Simulation summary

* SrAg2SeTe (P3m1): LDA calculated minimum vertical band gap 0.249 eV
* carbon tetrabromide phase II, at 2 GPa: DD-RSH-CAM calculated minimum vertical band gap 4.863 eV
* C₁₀H₆O₂ (P1̄), at 0.5 GPa: r2SCAN+D3(BJ)-ATM calculated minimum vertical band gap 2.977 eV
* CIF₃ (trifluoroiodomethane) (Cmc2₁), +0.75% biaxial strain in the (010) plane: TASK calculated minimum vertical band gap 4.561 eV
* Pb₂SnZnTe₄ (Pm): vdW-DF2 calculated minimum vertical band gap 0.972 eV
* Cd3AsCl2Br (Pm): r²SCAN calculated minimum vertical band gap 1.162 eV
* CsSr2BiO5 (Immm): evGW0@r2SCAN calculated minimum vertical band gap 3.522 eV
* ScAgV₂O₇ (C2), -0.8% uniaxial strain along [100]: GGA-PBEsol calculated minimum vertical band gap 1.911 eV
* BeZn₂Se₂Te (P3m1): HSE calculated minimum vertical band gap 2.337 eV, hole eff. mass (directional harmonic avg.) 0.322 m₀
* C₃H₆N₈ (P1̄), at 0.5 GPa: rVV10 calculated minimum vertical band gap 3.782 eV
* half-Heusler YNiSb: HSE calculated minimum vertical band gap 1.532 eV
* Pb₂ZnSnSe₂S₂ (Pm): HSE calculated minimum vertical band gap 0.632 eV
* Cs₂NiBrCl₅ (I4mm), +1.2% biaxial strain in the (001) plane: rSCAN calculated minimum vertical band gap 0.798 eV
* Sr₂SH₂ (P3̄m1): HSE calculated minimum vertical band gap 4.115 eV, median optical transition energy 7.895 eV
* InGa₇Se₅S₃ (P3m1), at 4.5 GPa: MGGAC calculated minimum vertical band gap 2.281 eV
* CO₂ (carbon dioxide) (P4₂/mnm), at 6 GPa: HSE06+D3 (remark: doubtful: two programs disagree under rVV10) calculated minimum vertical band gap 9.263 eV, hole eff. mass (directional harmonic avg.) 1.973 m₀